Simulation summary

gaseous B(CF3)3, name: tris(trifluoromethyl)borane by ωB97X-D3(BJ) => zero-point energy 1.294 eV
Si-doped polar orthorhombic (Pca2_1) ZrO$_2$ with Si on 3.12% of the cation sites and uncompensated vacancies on 1.56% of the O sites, stress-free, one quasi-random Zr31SiO63 cell by DFT-LDA (remark: not checked against measurements) => lattice constant a 5.210 Å, lattice constant b 5.001 Å, lattice constant c 5.000 Å
the gas-phase reaction ZrCl2(NH2)2 → ZrCl(NH2)2 + Cl by ωB97M(2)//PBE0-D3(BJ) (remark: not checked against measurements) => bond dissociation enthalpy at 298 K 492.7 kJ/mol
InGaZnO4 (R3m) with Ti on 25% of the In sites (3.1×10²¹ cm⁻³), crystal with Ga and Zn in separate layers, periodic array of neutral dopants, at the undoped r2SCAN lattice, no spin-orbit coupling by r²SCAN (remark: not checked against measurements; one dopant per cell can't show mixed charge states; dopant states pin the Fermi level, so the carrier count is an estimate) => number of free electrons per dopant 0.17
SiOCH model surface of methylated a-SiO$_2$ (2.8 Si-CH$_3$/nm², 1.4 OH/nm²), reaction O-[C5H13O2Si]* + MoO2Cl2 → O-MoO2Cl* + [C5H13O2Si]Cl at a full inhibitor layer of trimethoxy(propyl)silane (bound by Si(nPr)(OMe)3 + H* → SiC5H13O2* + CH4O; 0.7 per nm²), 1.45 nm² cell, gas at 10 Pa by transition-state theory on optB88-vdW//r2SCAN+rVV10 (remark: not checked against measurements; one patch of a glass that a learned potential made; the slab may have a lower form; with estimated vibrations) => log10 of the rate constant of the reaction from the adsorbed state in s⁻¹ (400 °C) 3.0
low-density amorphous structure of InGaZnO$_4$ at 5.53 grams per cubic centimetre, In atom (bonded to 4 O; to 5 O without the defect; 2.54 Å from the defect) at an O vacancy holding one H (charge +1; as H on metal; the missing O was bonded to 4 In; nearest metals In at 2.2 Å, In at 2.3 Å, In at 2.5 Å, In at 2.5 Å and Ga at 3.5 Å) by r²SCAN (remark: not checked against measurements; a learned potential made the glass; without the cell's charged background, about 0.2 eV higher per unit of positive charge; with the core hole its sign may differ) => initial-state In 1s binding-energy shift (relative to its element's mean in the defect-free film) 0.44 eV, initial-state In 1s binding-energy shift (relative to the same atom without the defect) 0.51 eV
N on O's site in amorphous Ga-Zn oxide (Ga:Zn = 2:1), charge +1, as N bonded to an O, with O bonded to Ga at 1.91 Å, Zn at 2.16 Å, and N bonded to Ga at 1.92 Å, Ga at 1.93 Å, Zn at 1.99 Å by r²SCAN (remark: a learned potential made the glass) => O-N bond length 1.524 Å, highest harmonic wavenumber of the defect's atoms, with the host held 800 cm-1, Bader charge of that O -0.87 e, Bader charge of that N -0.94 e
the aqueous cleavage of the Si-Si bond of Si(SiH3)F2-SiH3 (a cluster model of silicon) by F⁻, 3 further explicit waters, etchant at 1 mol/L, an alternative to the lowest path found, associative path by DLPNO-CCSD(T)/CBS//B3LYP-D4 plus ωB97M-V/SMD solvation (remark: this method missed its lab check; rough, as a constrained structure stands in for a saddle) => Gibbs energy barrier at 25 °C (largest rise from the reactants or any minimum reached first) 60.4 kJ/mol
gaseous SnHMe2⁻, singlet, anion of: hydridodimethyltin by ωB97X-D3(BJ) => zero-point energy 2.061 eV
gaseous Ni(MeCp)2⁻, anion of: bis(methylcyclopentadienyl)nickel by ωB97M-V//ωB97X-D3(BJ) => ground-state spin multiplicity 2
amorphous In-Ga-Zn oxide (In:Ga:Zn = 2:2:1), O atom (bonded to 2 In and 1 Ga; 3.74 Å from the defect) at interstitial H (charge +1; as a hydroxyl; nearest metals Ga at 2.4 Å, In at 2.5 Å, Ga at 2.7 Å, Ga at 2.8 Å and In at 3.2 Å) by HSE06 on r2SCAN geometries (remark: such values missed their lab check; a learned potential made the glass) => quadrupole coupling C_Q of ¹⁷O 4.00 MHz
gas-phase reaction Se(NCO)2 → Se(NCO) + NCO by a collision-limit estimate on r2SCAN-D4//PBE0-D3(BJ) (remark: not checked against measurements) => log10 of an upper bound on the high-pressure rate constant in s⁻¹ (200 °C) -8.6, log10 of an upper bound on the high-pressure rate constant in s⁻¹ (300 °C) -3.9, log10 of an upper bound on the high-pressure rate constant in s⁻¹ (400 °C) -0.6
amorphous Si$_3$N$_4$ surface with 4.3 NH$_2$ nm⁻² and 4.3 NH nm⁻², reaction N-H* + SiHCl3 → N-SiHCl2* + HCl, 1.16 nm² cell by ωB97M-V//r2SCAN+rVV10 with a CCSD(T) cluster correction (remark: r2SCAN+rVV10 missed its lab check on barriers; its edge-sharing tetrahedra may be unusually reactive; one patch of a glass that a learned potential made; the slab has a lower form) => transition-state energy (relative to the separated reactants) -0.27 eV
AlOs [Pm$\bar{3}$m], interstitial H, most stable site, H next to 2 Os and 2 Al, H taken from H2 gas by r²SCAN (remark: not checked against measurements) => solution energy (without zero-point energy) 0.58 eV, solution energy (with zero-point energy) 0.69 eV
gaseous OsI3, name: osmium triiodide by ωB97M-V//ωB97X-D3(BJ) => Os 5d share of the orbital emptied by vertical ionization 85 %, Os 6s share of the orbital emptied by vertical ionization 13 %, root-mean-square radius of the orbital emptied by vertical ionization 1.2 Å
elementary step Pt(CH$_3$)$_2$(CO)* → Pt(CH$_3$)$_2$* + CO* on Si-terminated PtSi(011) (b < a < c setting) by harmonic transition-state theory on rev-vdW-DF2 (remark: this method missed its lab check on barriers; a pose with a barely broken bond is lower) => log10 of the backward rate constant in s⁻¹ (300 °C, per site at unit coverages) 9.2
amorphous indium zinc oxide with an atomic In:Zn ratio of 1:3, O atom (bonded to 1 In and 3 Zn; 3.00 Å from the defect) at an O vacancy holding one H (charge +1; as H on metal; the missing O was bonded to 1 In and 3 Zn; nearest metals Zn at 2.0 Å, Zn at 2.0 Å, In at 2.4 Å, Zn at 2.4 Å and Zn at 3.2 Å) by r²SCAN (remark: such values missed their lab check; a learned potential made the glass) => quadrupole coupling C_Q of ¹⁷O -1.15 MHz, field-gradient asymmetry η 0.72
Ca-Sn co-doped wurtzite AlN with 16.7% Ca and 16.7% Sn on the cation sites, stress-free, one quasi-random Al32Ca8Sn8N48 cell by DFT-LDA (remark: the same calculation in r2SCAN+rVV10 missed its lab check) => electromechanical coupling kt² 7.9 %
the reaction CH3C(O)2CHC(CH3)O* → acac* + O* on Ni(111), acac: acetylacetonate by r2SCAN+rVV10//rev-vdW-DF2 (remark: not checked against measurements) => reaction energy (each species adsorbed separately) -0.80 eV
amorphous Al2O3 with 7.2 OH per nm², reaction [C5H7O2]* + WCl5 → Cl* + [C5H7O2]WCl4* at a full inhibitor layer of acetylacetone (enol) (bound by Hacac + OH* → C5H7O2* + H2O; 3.6 per nm²), less one molecule per cell,, 1.11 nm² cell by r2SCAN+rVV10 (remark: not checked against measurements; a surface atom is drawn up, over an unknown barrier; from a constrained structure, not a true saddle; one patch of a glass that a learned potential made; the slab has a lower form) => transition-state energy (relative to the separated reactants) -0.91 eV, activation barrier (from the adsorbed state) 0.40 eV
aqueous [NiCl2(OH)(H2O)3]⁻, octahedral, triplet by ωB97M-V/SMD//B3LYP-D4 with no outer waters => intrinsic atomic orbital charge on Ni 1.30 e, mean intrinsic atomic orbital charge per Cl ligand -0.81 e, mean intrinsic atomic orbital charge per water ligand 0.02 e, intrinsic atomic orbital charge on the hydroxide ligand -0.75 e, intrinsic atomic orbital charge on the most positive H 0.425 e, spin population on Ni 1.75
the gas-phase reaction Ga(NMe2)(OiPr)2 → Ga(NMe2)(OiPr) + OiPr by ωB97M-V//PBE0-D3(BJ) (remark: not checked against measurements) => bond dissociation enthalpy at 298 K 375.2 kJ/mol, Gibbs energy of reaction at 298 K and 1 bar 317 kJ/mol, Gibbs energy of reaction at 500 K and 1 bar 276 kJ/mol, Gibbs energy of reaction at 700 K and 1 bar 235 kJ/mol
SiO2 on Si0.75Ge0.25(110) strained to Si, interstitial H (charge +1; 7.8 Å into the Si0.75Ge0.25 from the interface; nearest its centre are H at 0.0 Å, Si at 1.6 Å and Si at 1.6 Å) in a stack by PBEsol on HSE06 geometries (remark: atoms' shifts narrowly missed their lab check; one small model of the interface) => initial-state Si 2p binding-energy shift caused by the defect (mean over 2 atoms 1.6 Å from the defect's centre) 0.91 eV, initial-state Si 2p binding-energy shift caused by the defect (mean over 2 atoms 2.9 Å from the defect's centre) 0.33 eV, initial-state Si 2p binding-energy shift caused by the defect (one atom 3.0 Å from the defect's centre) 0.32 eV, initial-state Ge 2p binding-energy shift caused by the defect (one atom 3.2 Å from the defect's centre) 0.35 eV, initial-state Si 2p binding-energy shift caused by the defect (one atom 3.2 Å from the defect's centre) 0.34 eV, initial-state Si 2p binding-energy shift caused by the defect (one atom 3.3 Å from the defect's centre) 0.38 eV
(010) surface of NiSi (indexed in Pnma with b as the shortest axis), initially clean, following adsorption of 0.9 hydrogen atoms per nm², reaction 1/2 H2(g) → H(surface), 1.13 nm² cell by RPBE//r2SCAN+rVV10 (remark: not checked against measurements; the starting surface has a lower form) => mean reaction energy (from zero up to this coverage) -0.45 eV